DFT results

Formula & Space group & Case & Theory & Result \\
\hline
cubic SnAu7 & Fm-3m, cubic & - & PBEsol & formation energy per atom -0.02 eV per atom \\
tetragonal Ga5P4Sb & I-4, tetragonal & - & r2SCAN & formation energy per atom -0.44 eV per atom \\
SrCaSi & F-43m & - & LDA & bulk elastic modulus 37 GPa \\
orthorhombic Li3PdIr2 & Cmmm, orthorhombic & lattice parameters set to Ir2PdZn3 values & HSE06 & computed band gap 0.00 eV \\